First-principles data

SevenNet-l3i5 (machine-learned potential) gives rhombohedral SrLaBiZrO6 (R3) a formation energy of -2.74 eV per atom.
PBEsol predicts that NbMoN2 (P-31m) has a DOS within ~0.4 eV of EF of 0.418 states/eV per atom, a Voigt–Reuss–Hill shear modulus of 192.2 GPa, an aggregate Young's modulus Y (VRH) of 488.5 GPa, a largest normal-mode wavenumber at the simulation cell's Brillouin-zone center of 604.6 cm^-1, a Voigt-Reuss-Hill Poisson ratio ν_VRH of 0.271 and a speed of sound (longitudinal, polycrystalline) of 8.320 km s⁻¹.
r2SCAN gives the (100) surface of Ca2Pt2Pd2P3 (I-4m2) (4.1 Å film) a DOS within ~0.2 eV of EF of 0.482 states/eV per atom.
optB88-vdW predicts that Ni replacing Pd in monoclinic Y3Ir2Pd (C2/m) (substitution level 1/4) (remark: doubtful: it includes the strain energy of another functional's geometry) has a substitution energy of 1.09 eV.
HSEsol predicts that C replacing O in monoclinic Sc5O2 (C2/c) (x_C = 12.5%) has a DOS within ~0.4 eV of EF of 0.682 states/eV per atom.
HSE06 gives tetragonal Zn4Cd2SnO8 (I4/mmm) a theoretical electronic band gap of 1.46 eV.
r2SCAN predicts that the (100) surface of Pt2Sn (I4/mmm) (5.9 Å film) has a DOS within ~0.2 eV of EF of 0.529 states/eV per atom.
r2SCAN predicts that the (001) face of monoclinic ScInZnSe3 (P21/m) (9.7-Å-thick slab) has an electron affinity (EA) of 3.74 eV.